First-principles data

ZrFeNi$_{4}$ (space group F-43m, No. 216), Pt incorporated on the Ni sublattice, 1 out of 16 by r2SCAN (remark: doubtful) -> total magnetization of the cell 16.45 μB